{"formula": "Zr2GaSn", "sg": "P21/m", "xc": "r²SCAN", "interband ε2 (3 eV)": 14, "interband ε2 (5 eV)": 12}
{"formula": "Ba4Ag2Mn2O2(AsO3)(AsO4)3", "sg": "P1", "xc": "r²SCAN+U", "energy above hull [meV/atom]": 47, "density [g/cm³]": 5.44}
{"formula": "Ba3InBi3", "sg": "Cmce", "xc": "HSE", "calculated least direct gap [eV]": 0.47, "calculated band gap with spin-orbit coupling [eV]": 0.00}
{"formula": "Ti3WCo2", "sg": "P4/mmm", "xc": "r²SCAN", "mean Bader charge (Ti) [e]": 1.26, "mean Bader charge (W) [e]": -1.28, "mean Bader charge (Co) [e]": -1.25}
{"formula": "Ca4AsI5", "sg": "C2/m", "xc": "HSE", "calculated band gap [eV]": 2.7}
{"formula": "Ba2ZnSbTe5", "sg": "Cmc21", "xc": "r²SCAN+rVV10", "volume [Å³/atom]": 35}
{"formula": "ordered Cs0.5K0.25Na0.25H", "sg": "P2/m", "xc": "r²SCAN", "electron density of states mass [m_e]": 0.53, "effective density of conduction states at 300 K [per cm³]": 9.6e+18, "distance to the next conduction band [eV]": 0.52, "hole mass [m_e]": 1.4, "hole density of states mass [m_e]": 2.8, "effective density of valence states at 300 K [per cm³]": 1.2e+20}
{"formula": "Sc3RhPd2Ga3", "sg": "P-62m", "xc": "r²SCAN", "states at the Fermi level per eV per atom of its element (Sc 3d)": 0.77, "states at the Fermi level per eV per atom of its element (Rh 4d)": 0.61, "states at the Fermi level per eV per atom of its element (Pd 4d)": 0.15, "states at the Fermi level per eV per atom of its element (Ga 4s)": 0.026, "states at the Fermi level per eV per atom of its element (Ga 4p)": 0.72}
{"formula": "Fr2MoCl6", "sg": "Fm-3m", "xc": "r²SCAN+U+rVV10", "electrons per atom (filled shells, Mo 4d)": 4.4, "electrons per atom (filled shells, Cl 3p)": 5.5, "band centre from the valence band top (filled shells, Cl 3p) [eV]": -1.94}
{"formula": "Cs2KAlSb2", "sg": "Ibam", "xc": "r²SCAN+rVV10", "mean electron mass [m_e]": 0.48}
{"formula": "Fe15Co", "sg": "Pm-3m", "xc": "r²SCAN", "unscreened plasma energy of free electrons [eV]": 6.26, "lowest plasmon [eV]": 7.04, "plasmonic quality −ε1/ε2 at 633 nm": 0.03, "sunlight absorbed by an opaque piece [%]": 39, "daylight through a 10 nm film [%]": 25, "mean interband ε2 from 800 to 2500 nm": 15}
{"formula": "Rb2(OH)I", "sg": "P2_1/m", "xc": "r²SCAN+rVV10", "calculated least direct gap [eV]": 3.91, "calculated band gap with spin-orbit coupling [eV]": 3.81}
{"formula": "ScMn4Si2", "sg": "Cmmm", "xc": "r²SCAN", "mean Bader basin volume (Sc) [Å³]": 11.3, "mean Bader basin volume (Mn) [Å³]": 13.2, "mean Bader basin volume (Si) [Å³]": 19.0}
{"formula": "ordered In0.75Ga0.25Sn", "sg": "P4/mmm", "xc": "r²SCAN", "shear modulus [GPa]": 5.2, "Young's modulus [GPa]": 15.1, "Poisson ratio": 0.45, "density [g/cm³]": 7.16, "hydrostatic bulk modulus [GPa]": 47.2, "universal anisotropy index": 11}
{"formula": "MnIr2Zn", "sg": "Fm-3m", "xc": "r²SCAN", "permittivity at 633 nm (ε1)": 3.0, "permittivity at 633 nm (ε2)": 28}
{"formula": "Ca5Co2N6", "sg": "C2/c", "xc": "r²SCAN", "volume [Å³/atom]": 14}